* rhombohedral ScInO3 in R3c, under biaxial strain of -1.5% in the (0001) plane: PET-OMAD-S (machine-learned potential) strain energy 4.725 meV/atom, average in-plane stress (tensile positive) -4.396 GPa
* rhombohedral HfTi2Nb2N5 in R3m, -1% axial strain in the [0001] direction: PBE volume 10.5 Å³/atom
* SbSI in Pnma: r²SCAN+D3(BJ) electron band mass 0.35 m₀
* tetragonal Na2SrGeS4 in I-42m: r²SCAN a-axis length 7.151 Å, c-axis length 7.508 Å, crystal density 2.893 g/cm^3, avg. NN distance r_NN 2.448 Å, shortest Ge–neighbor distance in the first coordination shell 2.222 Å, largest Ge–ligand distance in the first coordination shell 2.222 Å; vs observed: Na2SrGeS4 (trigonal, R3c): density 2.998 g/cm³ (calculated from X-ray cell)